First-principles data

Compound & System & Method & Remark & Adsorption energy E$_{ads}$ (negative = exothermic) [eV] & Adsorption energy relative to ½ H$_2$ [eV] \\
\hline
atomic H adsorbed on Si0.5Ge0.5(100), with OH on each dimer's Si and H on its Ge, on alternate sides of the row & coverage 0.82 per nm² & rev-vdW-DF2//r²SCAN+rVV10 & not checked against measurements; one random arrangement of the alloy; a bond of the surface opens & -1.59 & 0.84 \\